First-principles data

Task: estimate the r2SCAN on HSE06 geometries result for P at the Si position complexed with interstitial H in zircon-type ZrSiO4 (charge -1, spin 1/2, about C1 symmetry, nucleus: O with 1 P at 1.58 Å and 2 Zr at 2.25 to 2.36 Å, 2.36 Å from the atom with the most spin) (remark: this charge is never the stable one).
Answer: eQV_zz/h at the ¹⁷O nucleus -5.87 MHz and spin density integrated over the atom's Voronoi cell 0.031 electrons

Q: What does PBEsol give for rutile TiO2 with 1 Ti replaced by Ce in a supercell of 16 formula units (stress-free, space group Cm, the ideal rutile cell's axes a ≤ b, single domain at 0 K and fixed strain) (remark: the same calculation in r2SCAN+rVV10 missed its lab check; the rutile cell can't hold a distortion that may lower it; a very soft mode makes the permittivity uncertain along one axis; functionals disagree over twofold along one direction; functionals disagree on how polar it is; the cell is polar, so this may be a frozen ferroelectric's response; its symmetry isn't settled; undoped rutile TiO2 comes out much too soft)?
A: The smallest eigenvalue of the static dielectric tensor is 170, the lower bound on the middle principal static permittivity is 240 and the largest principal static dielectric constant is 640.

Q: What does ωB97M-V/SMD//B3LYP-D4 with 12 explicit outer waters give for [Ti(H2O)6]³⁺ + H3SiO4⁻ ⇌ [Ti(H3SiO4)(H2O)5]²⁺ + H2O in water (ligand, in any protonation state: silicate) (remark: this method missed its lab check; the method's mean absolute error on like measurements is 2.5 log units)?
A: The binding constant expressed as log10 K at 25 °C is 10.0 and the standard molar Gibbs energy of reaction at 25 °C is -56.9 kJ mol⁻¹.

Task: estimate the r2SCAN result for interstitial O in V2AlC (space group P6_3/mmc) (under 1 bar of O2, if no compound forms) (remark: not checked against measurements; beyond the dilute limit, so only a formal value).
Answer: log₁₀ solubility of O (O/host atomic ratio) at 100 °C 39.4, log₁₀ solubility of O (O/host atomic ratio) at 400 °C 19.4 and log₁₀ solubility of O (O/host atomic ratio) at 800 °C 10.2

Task: estimate the rev-vdW-DF2 result for the reaction MoP(PF3)3* → MoP(PF3)2* + PF3* on Mo/N-terminated β-Mo2N(001) (remark: this method missed its lab check; the program warned about an electronic state; only an estimate, as no saddle converged; the top lies below the separated reactants or products).
Answer: activation energy from the adsorbed reactant 0.15 eV

Task: estimate the rev-vdW-DF2 result for an ordered monolayer of the carboxylic acid C12H24O3 (R-COOH → RCOO* + H*, R = 11-hydroxyundecyl, H* on a surface anion) on bare rutile SnO2(110) (4.66 molecules per nm², 2 per cell) (remark: not checked against measurements; sensitive to the slab's thickness; not every molecule is bonded to the surface; protons moved, so the layer isn't quite the equation's product).
Answer: energy change per molecule on reaction of the gas with the uncoated surface (negative if energy is released) -2.78 eV and area-normalized reaction energy with respect to the uncoated substrate and the vapor (negative values favorable) -13.0 eV/nm²

Task: estimate the HSE06 on r2SCAN geometries result for an O atom (of a hydroxyl; neighbours Zn at 1.96 Å (which has 4 O), Zn at 2.00 Å (5 O), In at 2.29 Å (6 O); H at 1.020 Å; 1.02 Å from the defect) at interstitial H (charge +1; as a hydroxyl; nearest metals Zn at 2.4 Å, Zn at 2.4 Å, Zn at 2.5 Å, In at 2.7 Å and Zn at 2.8 Å) in amorphous InGaZnO_x (In/Ga/Zn molar ratio 1/1/2) (remark: such values missed their lab check; a learned potential made the glass; includes a lasting rearrangement of the glass).
Answer: ¹⁷O C_Q -3.40 MHz and EFG tensor asymmetry 0.76

Q: What does rev-vdW-DF2 give for a 6-layer stack of BN in Ab Bc Ab Ca Ab Bc stacking (sites lettered from the bottom, anions in capitals) (remark: not checked against measurements)?
A: The a (fixed at the monolayer value) is 2.509 Å, the ΔV (top vacuum − bottom vacuum) is 133.1 mV and the out-of-plane 2D polarisation (positive upwards) is 1.178 pC/m.

Q: What does HISS give for Li on Zn's site next to N on O's site in InGaZnO4 (space group P2/m) (with its cations ordered, on the O site with 2 Ga + 2 Zn neighbours at a mean 2.03 Å, net spin 0 μB at charge 0 and 1 μB at charge -1, in a metastable form at charge 0) (remark: one charge is never the lowest (negative U); a lower electronic state was found; this method missed its lab check)?
A: The acceptor ionization energy (0/-) is 0.51 eV and the (0/-) thermodynamic transition level below the conduction band edge is 3.53 eV.

Task: estimate the PBEsol result for adsorbed atomic B on the (0001) surface of Ru (space group P63/mmc) (unreconstructed, with the A step (close-packed, with a square microfacet), on the vicinal (01-19) surface with terraces 10.5 Å wide on average, between A and B steps in turn, one B per 8.1 Å of step, with B in the terrace's middle, in an hcp hollow, bonded to 3 Ru of the terrace) (remark: converged only to about 0.04 eV).
Answer: work function minus that of the bare surface 0.06 eV

Q: What does r2SCAN+rVV10 give for the band of the wag of NH2 bonded to two Hf (mixed with the twist of NH2 bonded to two Hf; 3 modes per cell) at the reacting site before the step N-H* + HfCl4 → N-HfCl3* + HCl on aminated monoclinic HfO2(001), with 3.8 bridging NH2 and 3.8 bridging OH per nm² (1.1 nm² cell)?
A: The contrib. of named motion to band is 74 %.

Q: What does LAK ΔSCF on r2SCAN geometries give for a Zr atom (bonded to 5 O at 2.05 to 2.18 Å and 1 N at 2.72 Å; 2.4 Å from the defect's centre; 2.7 Å into the amorphous ZrO2 from the electrode's outer plane) at an O vacancy (1.9 Å into the amorphous ZrO2 from the electrode's outer plane) in a stack of TiN(001)/a-ZrO2/TiN(001) MIM structure with 5.2 added oxygen atoms per nm² (remark: atoms' shifts narrowly missed their lab check; one small model of the interface; a lower structure may be missing; a final state screened by an electron from the metal, up to 1 eV under the poorly screened one; without the defect, a final state screened by an electron from the metal, up to 1 eV under the poorly screened one)?
A: The ΔEB(Zr 3d) relative to the same atom in the defect-free system is -0.56 eV.